Relaxed structures from a DFT study of O3 adsorbed on Rh(111) precovered with 3.0 PF3 per nm²

They can include metastable forms and reference structures, such as a clean host or a free molecule. Learned potentials proposed many of the starting structures, and made any amorphous part.

A slab (F9O3P3Rh64), relaxed in rev-vdW-DF2 with the first 32 atoms held:
79
Lattice="10.7803 0 0 -5.3901 9.336 0 0 0 25" pbc="T T F"
Rh 0 1.556 6
Rh 2.695 1.556 6
Rh 5.39 1.556 6
Rh 8.085 1.556 6
Rh -1.347 3.89 6
Rh 1.347 3.89 6
Rh 4.043 3.89 6
Rh 6.738 3.89 6
Rh -2.695 6.224 6
Rh 0 6.224 6
Rh 2.695 6.224 6
Rh 5.39 6.224 6
Rh -4.043 8.558 6
Rh -1.348 8.558 6
Rh 1.348 8.558 6
Rh 4.043 8.558 6
Rh 1.347 0.778 8.2
Rh 4.043 0.778 8.2
Rh 6.738 0.778 8.2
Rh 9.433 0.778 8.2
Rh 0 3.112 8.2
Rh 2.695 3.112 8.2
Rh 5.39 3.112 8.2
Rh 8.085 3.112 8.2
Rh -1.347 5.446 8.2
Rh 1.347 5.446 8.2
Rh 4.043 5.446 8.2
Rh 6.738 5.446 8.2
Rh -2.695 7.78 8.2
Rh 0 7.78 8.2
Rh 2.695 7.78 8.2
Rh 5.39 7.78 8.2
Rh 4.034 2.337 10.349
Rh 9.425 2.335 10.349
Rh 2.696 0.008 10.351
Rh 5.386 0.018 10.387
Rh 1.349 2.326 10.379
Rh 6.722 2.338 10.391
Rh -0.002 4.678 10.364
Rh 2.698 4.671 10.365
Rh 5.375 4.667 10.395
Rh 8.072 4.671 10.354
Rh -4.04 7.008 10.367
Rh -1.344 7.002 10.384
Rh 1.337 7.006 10.37
Rh 4.038 7.009 10.378
Rh 2.688 9.334 10.38
Rh 5.389 9.331 10.384
Rh -0.049 1.599 12.517
Rh 8.094 1.565 12.523
Rh -1.348 3.887 12.51
Rh 1.319 3.896 12.507
Rh -2.701 6.2 12.505
Rh 2.699 6.222 12.519
Rh 5.372 6.232 12.521
Rh 1.33 8.552 12.528
Rh 5.444 1.556 12.593
Rh 4.015 3.877 12.584
Rh -4.066 8.541 12.583
Rh -1.331 8.539 12.582
Rh 2.657 1.596 12.697
Rh 6.75 3.913 12.698
Rh 0.003 6.22 12.713
Rh 4.036 8.564 12.702
O -2.708 9.231 13.808
O 3.656 2.667 14.235
O 4.835 1.906 14.444
P 6.822 4.136 14.841
P 0.143 6.089 14.848
P 4.045 8.673 14.843
F 7.681 5.314 15.458
F 1.545 6.279 15.548
F 10.367 0.389 15.554
F -0.27 4.755 15.58
F 2.714 9.011 15.614
F 7.416 2.963 15.704
F 5.515 4.406 15.666
F -0.678 7.097 15.73
F 4.471 7.405 15.673

A slab (F9O3P3Rh64), relaxed in rev-vdW-DF2 with the first 32 atoms held:
79
Lattice="10.7803 0 0 -5.3901 9.336 0 0 0 25" pbc="T T F"
Rh 0 1.556 6
Rh 2.695 1.556 6
Rh 5.39 1.556 6
Rh 8.085 1.556 6
Rh -1.347 3.89 6
Rh 1.347 3.89 6
Rh 4.043 3.89 6
Rh 6.738 3.89 6
Rh -2.695 6.224 6
Rh 0 6.224 6
Rh 2.695 6.224 6
Rh 5.39 6.224 6
Rh -4.043 8.558 6
Rh -1.348 8.558 6
Rh 1.348 8.558 6
Rh 4.043 8.558 6
Rh 1.347 0.778 8.2
Rh 4.043 0.778 8.2
Rh 6.738 0.778 8.2
Rh 9.433 0.778 8.2
Rh 0 3.112 8.2
Rh 2.695 3.112 8.2
Rh 5.39 3.112 8.2
Rh 8.085 3.112 8.2
Rh -1.347 5.446 8.2
Rh 1.347 5.446 8.2
Rh 4.043 5.446 8.2
Rh 6.738 5.446 8.2
Rh -2.695 7.78 8.2
Rh 0 7.78 8.2
Rh 2.695 7.78 8.2
Rh 5.39 7.78 8.2
Rh -0.005 0.007 10.36
Rh 2.696 0.009 10.379
Rh 5.386 0.003 10.361
Rh 8.074 0.011 10.38
Rh 1.341 2.338 10.38
Rh 4.035 2.328 10.379
Rh 6.732 2.332 10.379
Rh 9.427 2.335 10.381
Rh -2.695 4.668 10.361
Rh -0.005 4.671 10.379
Rh 2.686 4.669 10.359
Rh 5.385 4.66 10.362
Rh -4.037 7.01 10.363
Rh -1.345 7.007 10.382
Rh 1.335 7.006 10.378
Rh 4.028 7.012 10.363
Rh -0.012 1.555 12.526
Rh 5.377 1.561 12.529
Rh -1.365 3.901 12.523
Rh 1.344 3.896 12.526
Rh 4.04 3.911 12.524
Rh 6.718 3.914 12.528
Rh -2.724 6.23 12.528
Rh 2.709 6.228 12.525
Rh 5.383 6.229 12.521
Rh 4.044 8.546 12.525
Rh -4.062 8.55 12.527
Rh -1.356 8.562 12.53
Rh 1.337 8.566 12.525
Rh 2.684 1.561 12.701
Rh 8.077 1.561 12.703
Rh -0.004 6.226 12.702
P 2.646 1.583 14.842
P 8.04 1.604 14.845
P 0.06 6.2 14.843
F 8.454 0.315 15.645
F 3.315 0.394 15.626
F 1.26 1.587 15.593
F 6.687 1.914 15.582
F 8.951 2.64 15.606
F 3.317 2.779 15.609
F 0.366 4.846 15.588
F 1.114 7.101 15.582
F -1.219 6.617 15.658
O 0.162 8.952 17.634
O 4.641 1.538 18.184
O 4.825 0.295 18.447
